First-principles data

Within r²SCAN+rVV10 with HSE06 band edges, Li₂CeN₂(0001) deposited on hexagonal MoTe₂(0001) is found to have a VBO (Li₂CeN₂ − MoTe₂) of 0.450 eV and a CBO (Li₂CeN₂ − MoTe₂) of 1.92 eV.
Pnma Ir2Si(010) on Fm-3m CsF(110) was studied in r²SCAN+rVV10 with HSE06 band edges (remark: this method failed a lab check: a barrier's change between two metals on one substrate), where its n-type Schottky barrier height equals 3.74 eV and its p-type Schottky barrier height equals 3.61 eV.